Stillinger-Weber (force field) run on Cd3Hg2SeTe4 [No. 160] finished: GH = 18.93 GPa, Young's modulus (Voigt–Reuss–Hill average) = 49.74 GPa, C11 = 71.93 GPa, C12 = 31.77 GPa, C13 = 29.51 GPa, C33 = 74.72 GPa